Computed values

1. Si0.5Ge0.5(100)-p(2×2) (clean, buckled dimers), one impact of a neutral 35 eV Ar atom, impinging along the normal, 0.1 Å off the middle of the widest gap between top atoms, lateral distances 0.51 Å to Ge sitting 2.9 Å below the top and 1.52 Å to Ge sitting 4.3 Å below the top, 0 K slab, when the force on the projectile peaks: r2SCAN meta-GGA (remark: not checked against measurements; one trajectory, not a mean) potential energy U, with U = 0 for the slab at rest and the projectile infinitely far away 21.07 eV
2. pristine (-111) facet of m-HfO2, C atom (bonded to H and 2 C; one of 2 alike) of intact adsorbed thiophene, θ = 0.76 nm⁻²: HSE06 ΔSCF on r2SCAN+rVV10 geometries (remark: its lab check passed, but had no case like this) binding energy Eb of the carbon 1s level with respect to the vacuum level of the surface without adsorbates (calibrated to one measured line) 290.36 eV
3. sapphire (Al2O3), Y-vacancy pair (Y_Al–Vac_O), charge +1, spin 1/2, about C1 symmetry, nucleus: Y with 9 O at 2.07 to 3.04 Å, part of the defect, 3.06 Å from the atom with the most spin: PBEsol on HSE06 geometries (remark: the isotropic part lacks core polarization) ⁸⁹Y isotropic hyperfine coupling constant -133 MHz, ⁸⁹Y dipolar hyperfine coupling constant T (A∥ = A_iso + 2T) -12.3 MHz
4. Ga2O3 (amorphous), O atom (bonded to 3 Ga; 2.53 Å from the defect) at interstitial H (charge -1; as a hydroxyl; nearest metals Ga at 2.4 Å, Ga at 2.5 Å, Ga at 2.7 Å, Ga at 2.7 Å and Ga at 2.8 Å): r2SCAN meta-GGA (remark: such values missed their lab check; a learned potential made the glass; metals trap two of the electrons) ¹⁷O quadrupole coupling constant (C_Q) 5.40 MHz, EFG asymmetry parameter η 0.69